First-principles data

When the point defect Mo_Zr in m-ZrO2 is calculated with DD-RSH-CAM (remark: this charge state isn't settled), the shortest Mo–O bond length, q = -4 is 2.08 Å and the Mo displacement from the ideal lattice site, charge state -4 is 0.66 Å. When the point defect Mo_Pb in orthorhombic lead zirconium oxide (PbZrO3) (Pbam) (4h lattice site, first shell of 8 O atoms, mean neighbour separation 2.73 Å) is calculated with r2SCAN (remark: this charge state isn't settled), the shortest Mo–O bond length, q = -2 is 2.11 Å, the Mo displacement from the ideal lattice site, charge state -2 is 1.37 Å, the shortest Mo–O bond length, q = -4 is 2.18 Å and the Mo displacement from the ideal lattice site, charge state -4 is 1.43 Å.